wurtzite AlN [P63mc], vacancy of N, charge +2, spin 1/2, about C3v symmetry by r2SCAN on HSE06 geometries → net spin on all the Al atoms 0.70 electrons, net spin on all the N atoms 0.30 electrons
α-alumina, H_i–Mg_Al center, q = -1, S = 1/2, approximately C3 symmetry by DFT-HSE06 (remark: this charge is never the stable one) → net spin on all the Al atoms 0.01 electrons, net spin on all the H atoms 0.68 electrons, net spin on all the Mg atoms 0.01 electrons, net spin on all the O atoms 0.31 electrons